Compound & Case & Functional & Result \\
\hline
germanium-doped tetragonal ZrO$_2$ (P42/nmc) at 6.25% cation substitution, dopants stacked in consecutive adjacent cation planes normal to the polar structure's c axis & no external stress, supercell composition Zr$_{30}$Ge$_2$O$_{64}$ & r2SCAN+rVV10 & effective coordination number of Ge 4.0; average bond distance of Ge to its bonded neighbors 1.789 angstrom; effective coordination number of Zr 6.7; average bond distance of Zr to its bonded neighbors 2.151 angstrom; effective coordination number of O 3.1; average bond distance of O to its bonded neighbors 2.108 angstrom \\
polar orthorhombic (Pca21) ZrO$_2$ with 12.5% Ge on the cation sites, the dopants clustered on neighbouring sites & no external stress, supercell composition Zr$_{28}$Ge$_4$O$_{64}$ & r2SCAN+rVV10 & effective coordination number of Ge 5.8; average bond distance of Ge to its bonded neighbors 1.922 angstrom; effective coordination number of Zr 6.4; average bond distance of Zr to its bonded neighbors 2.130 angstrom; effective coordination number of O 3.1; average bond distance of O to its bonded neighbors 2.095 angstrom \\
polar o-Hf$_{0.5}$Zr$_{0.5}$O$_2$ with 6.25% of the cations replaced by Ge & (111) film, 0% biaxial strain, one Hf$_{15}$Zr$_{15}$Ge$_2$O$_{64}$ SQS & r2SCAN+rVV10 & effective coordination number of Ge 5.6; average bond distance of Ge to its bonded neighbors 1.919 angstrom; effective coordination number of Hf 6.5; average bond distance of Hf to its bonded neighbors 2.118 angstrom; effective coordination number of Zr 6.6; average bond distance of Zr to its bonded neighbors 2.137 angstrom \\